{"formula": "NiRuIr3", "sg": "P21/m", "xc": "r²SCAN", "Fermi-level density of states g(EF) in the presence of SOC [per eV per atom]": 1.24, "E_coh (SOC) [eV/atom]": 5.93}
{"formula": "Ti6IrAl", "sg": "Amm2", "xc": "r²SCAN", "Fermi-level density of states g(EF) in the presence of SOC [per eV per atom]": 0.51, "E_coh (SOC) [eV/atom]": 5.13}
{"formula": "FePd6Pt3", "sg": "P21/m", "xc": "r²SCAN", "Fermi-level density of states g(EF) in the presence of SOC [per eV per atom]": 1.05}
{"formula": "Na2CeSnI8", "sg": "P2/m", "xc": "r²SCAN+rVV10", "Fermi-level density of states g(EF) in the presence of SOC [per eV per atom]": 0.72}